Computed values

Calculations on H at the Σ3 (111)[1-10] symmetric tilt grain boundary (coherent twin) in fcc Rh (interstitial, 3.2 solute atoms per nm²) with r2SCAN + Landauer transport (remark: this method missed its lab check on pure metals' clean boundaries; the solute hardly binds there; the solute's site lies off the boundary plane; may not be converged) yield a segregation-induced change in GB specific resistance of 0.0113 fΩ m², a resistance-area product of 0.0850 fΩ m², an electron reflection coefficient R (mean) of 15.8 % and a Landauer conductance per unit cross-sectional area of 1.862 ×10¹⁵ S/m².
Calculations on the H_O substitutional defect in an Mo(110)/amorphous Al2O3/Mo(110) metal-insulator-metal stack (0.9 Å from the electrode's outer plane at interface 1, at a site bonded to 1 Al + 3 Mo, 8.9×10¹³ per cm²) with DFT (PBEsol) (remark: one site in one model; the defect moves or rebonds away from this site) yield a number of electrons the electrode gains from the defect, from Bader analysis of 0.52 and an atoms-in-molecules (AIM) net charge on the hydrogen atom of -0.47 e.
Calculations on gas-phase SiH2Cl2 oxidative addition at the iridium center of [Ir(acac)(CO)2] affording [Ir(SiH2Cl)(acac)Cl(CO)2] (acac: acetylacetonate) with r2SCAN-D4//ωB97X-D3(BJ) (remark: the same calculation in ωB97M-V missed its lab check on transition metals' reaction enthalpies) yield a ΔH of reaction at 298 K of -5.9 kJ mol⁻¹.
Calculations on a surface Al atom (bonded to 3 N, and to C of the adsorbate; 0.1 Å below the adsorbate-free surface's top heavy atom) beside intact adsorbed MgCp2 on pristine AlN (10-10) facet (coverage 1.08 per nm²) with r2SCAN on r2SCAN+rVV10 geometries (remark: partly dissociated, with a bond stretched by over 18%) yield a Bader charge on Al in the ground state of 2.37 e and a q_Bader(Al) with the core hole (hole charge included) of 2.52 e.
With ωB97M-V//ωB97X-D3(BJ), we obtain for gaseous Mg(OAc)2 (name: bis(acetato)magnesium) a ΔE_relax (cation, neutral geometry → rearranged cation geometry) of -1.03 eV.
With ωB97X-D3(BJ), we obtain for gaseous GeMe3(NC4H8) (name: trimethyl(pyrrolidino)germane) a center-to-ligand d_min(Ge–C) of 1.947 Å, a longest Ge–C distance from the central atom to a ligand of 1.957 Å, a distance between the germanium and nitrogen atoms of 1.849 Å, a smallest angle between two Ge–C bonds at the same Ge atom of 110 deg, a max. bond angle C-Ge-C of 112 deg and a smallest ∠(C–Ge–N) of 107 deg.
Calculations on Hf on Si's site in β-Si3N4 in P63/m (charge -1, spin 1/2, about Cs symmetry, nucleus: Hf with 5 N at 2.00 to 2.72 Å, part of the defect and with the most spin) with PBEsol on HSE06 geometries yield a local spin population from Voronoi analysis of 0.340 electrons.
With RPBE//rev-vdW-DF2, we obtain for the reaction Al(CH3)3* → Al(CH3)2* + CH3* on Al/Ni-terminated NiAl(110) precovered with 1.8 (Cp) per nm² (1.64 nm² cell) (remark: the clean surface's cell may differ in width) an ETS(covered) − ETS(clean), both relative to the gas phase of 0.23 eV.
Calculations on SiGe oxide etching by OH⁻(aq) (cluster GeF3-OSiH3, Ge-O bond broken) (3 further explicit waters, etchant at 1 mol/L, associative path) with ωB97M-V/C-PCM//B3LYP-D4 (remark: this method missed its lab check; rough, as its top isn't a saddle) yield a ΔG‡ at 25 °C (maximum rise in G from the reactants or any prior minimum) of 45.5 kJ mol⁻¹ and a log10 of the per-bond transition state theory rate in s⁻¹ at 25 °C in 1 M etchant of 4.8.
Calculations on the reaction MoOF4 → MoOF3* + F* at a full inhibitor layer of acetylacetone (enol) (bound by Hacac → C5H7O2* + ½ H2; 2.7 per nm²) on bare W(110) slab (1.48 nm² cell) with r2SCAN+rVV10 (remark: other bonds change too) yield a Bader atomic charge of the W atom taking part in the reaction, at the transition state of 0.77 e, a Bader atomic charge of the Mo atom taking part in the reaction, at the transition state of 1.63 e and a Bader atomic charge of the F atom taking part in the reaction, at the transition state of -0.73 e.
Calculations on YB4 in No. 127 (r2SCAN structure) with LAK yield a ballistic conductance per unit area across the (001) plane of 0.329 ×10¹⁵ S/m², a ballistic conductance per unit area across the (100) plane of 0.205 ×10¹⁵ S/m², a ballistic conductance per unit area across the (110) plane of 0.199 ×10¹⁵ S/m², a ballistic conductance per unit area across the (101) plane of 0.298 ×10¹⁵ S/m² and a ballistic conductance per unit area across the (111) plane of 0.279 ×10¹⁵ S/m².
Calculations on rock-salt NiH with RPBE//rev-vdW-DF2 (remark: not checked against measurements) yield a ΔHf of 0.04 eV per atom. As measured, NiH (Fm-3m) has a formation enthalpy of -4.4 kJ/mol.
Calculations on oxygen vacancy (V_O) close to the interface between amorphous HfO2 and amorphous Al2O3 (4.1 Å into the amorphous HfO2 from interface 2, at a site bonded to 3 Hf) with HISS (remark: one site in one model; a lower structure may be missing; the same calculation in HSE06 missed its lab check) yield a defect effective U parameter centered on charge state +1 of 0.09 eV.
With DFT (PBEsol), we obtain for the band of the N-C stretch of CH2 bonded to C and N (mixed with the N-C stretch of CH3 bonded to N; skeletal bend at Hf bonded to three N and O; one mode per cell) at the reacting site after the step O-H* + Hf(NEtMe)4 → O-Hf(NEtMe)3* + HNEtMe on Si(100)-2×1 saturated with one OH and one H per dimer (OH groups aligned on one side of the row) (1.2 nm² cell) (remark: the product may have lower forms) a harmonic vibrational frequency of 1153 1/cm.
Calculations on an O atom (bonded to 2 In and 1 Ga at 1.81 to 2.09 Å) in non-crystalline In–Ga–Zn oxide with [In]:[Ga]:[Zn] = 2:1:1 (defect-free, quenched sample 5) with LAK on r2SCAN geometries (remark: such values missed their lab check; a learned potential made the glass) yield an electric quadrupole coupling constant C_Q of the O-17 nucleus of 4.01 MHz.
With scalar-relativistic CCSD(T), we obtain for a free pair of neutral calcium and niobium atoms (lowest electronic state found, relative to the separate atoms) (remark: not checked against measurements; less sure, as one determinant describes the pair poorly) an interatomic potential at 2 Å of 1.940 eV, an interatomic potential at 2.2 Å of 0.634 eV and an interatomic potential at 2.4 Å of -0.082 eV.
With HSE06 hybrid DFT, we obtain for oxygen vacancy in TaN(001)/a-Al2O3/TaN(001) stack with 4.8 extra O atoms per nm² (3.7 Å from the electrode's outer plane at interface 2, in the amorphous Al2O3, at a site bonded to 3 Al, 8.0×10¹³ per cm²) (remark: one site in one model; includes a wider rearrangement of the stack; not checked against measurements) a defect formation energy at the electrode Fermi level, referenced to O2 molecules of 5.47 eV, an oxygen scavenging energy of this site, with the O ending as an interstitial in the electrode interior (negative = favorable) of 5.00 eV and an energy cost of taking O from this site to the nearer interface (negative = energy gain) of 2.66 eV.
With ωB97M-V/C-PCM//B3LYP-D4, we obtain for the aqueous cleavage of the Si-O bond of Si(OH)2-O in the ring Si(OH)2O(SiH2O)2 (a cluster model of strained SiO2) by F⁻ (3 further explicit waters, etchant at 1 mol/L, associative path) (remark: this method missed its lab check; the change with temperature is unreliable) a log10 of the per-bond transition state theory rate in s⁻¹ at 80 °C in 1 M etchant of 5.5.
Calculations on the reaction Ru(Me-amd)2(CO)2* → Ru(CH3NC(CH3)NCH2)(Me-amd)(CO)2* + H* on Ru(0001) precovered with 5.0 O per nm² (1.59 nm² cell, Me-amd: N,N'-dimethylacetamidinate) with harmonic transition-state theory on r2SCAN+rVV10//rev-vdW-DF2 (remark: the same calculation in rev-vdW-DF2 missed its lab check on clean surfaces' barriers; may be too fast, as any rise to the separated fragments isn't counted) yield a log10 k_fwd (s⁻¹) at 200 °C of 6.6, a log10 k_fwd (s⁻¹) at 300 °C of 7.8, a log10 k_fwd (s⁻¹) at 400 °C of 8.6 and a log10 of the reactive uptake coefficient at 300 °C, excluding site blocking by the layer of 0.0.
With r2SCAN + SOC, we obtain for Ta5Ni4P4 in No. 87 (r2SCAN structure) a ballistic conductance per unit area across the (001) plane of 0.312 ×10¹⁵ S/m², a ballistic conductance per unit area across the (100) plane of 0.284 ×10¹⁵ S/m², a ballistic conductance per unit area across the (110) plane of 0.281 ×10¹⁵ S/m², a ballistic conductance per unit area across the (101) plane of 0.307 ×10¹⁵ S/m² and a ballistic conductance per unit area across the (111) plane of 0.303 ×10¹⁵ S/m².
Calculations on the gas-phase ion-pair formation e⁻ + WO2H(OiPr) → WO2(OiPr)⁺ + H⁻ + e⁻ with PBE0-D3(BJ)//ωB97X-D3(BJ) (remark: not checked against measurements) yield a thermodynamic threshold energy at 0 K of 11.28 eV.
With one-shot HSE06 on r2SCAN+rVV10 orbitals and geometries, we obtain for a free-standing rutile (P42/mnm) TiO2(101) slab with 6 cation layers (2×1 cell, with 7 H2O taken up on each face per 50 Å² cell) (remark: not checked against measurements; some molecules are loosely bound and turn easily; sensitive to the arrangement of H) an ionization energy shift with respect to the bare film (referenced to the bulk band edge, average of both faces) of -0.09 eV.
With ωB97M-V/SMD//B3LYP-D4, we obtain for the aqueous cleavage of the Si-Ge bond of SiH2(GeH3)-GeH3 (a cluster model of SiGe) by OH⁻ with N(CH3)4⁺ (3 further explicit waters, etchant at 1 mol/L, its parts already together, associative path) (remark: this method missed its lab check; a structure keeps a stray imaginary mode; the vibrations don't confirm a saddle; ωB97M-V's barriers for Ge and SiGe are far above those from measured etch rates) a gas-phase electronic term ΔE‡_gas of the Gibbs energy of activation at 25 °C of -60.6 kJ mol⁻¹, an implicit solvation term in ΔG‡ (25 °C) of 39.5 kJ mol⁻¹, a ZPE correction to the activation free energy at 25 °C of 10.9 kJ mol⁻¹, a thermal enthalpy contribution to ΔG‡ at 25 °C of -2.0 kJ mol⁻¹ and a −TΔS‡ at 25 °C of 59.2 kJ mol⁻¹.
With r2SCAN meta-GGA, we obtain for an O atom (bonded to 1 In and 3 Zn; to 1 In, 1 Ga and 2 Zn without the defect; 2.70 Å from the defect) at an O vacancy holding one H (charge +1; as H on metal; the missing O was bonded to 1 In, 1 Ga and 2 Zn; nearest metals Zn at 1.9 Å, Ga at 1.9 Å, In at 2.2 Å, Zn at 2.4 Å and In at 3.4 Å) in non-crystalline In–Ga–Zn oxide with [In]:[Ga]:[Zn] = 1:1:2 (remark: not checked against measurements; a learned potential made the glass; without the cell's charged background, about 0.2 eV higher per unit of positive charge; with the core hole its sign may differ) an initial-state O 1s core-level binding energy shift relative to the O average in the defect-free film of 0.00 eV and a defect-induced initial-state shift in the O 1s binding energy of the same atom of 0.18 eV.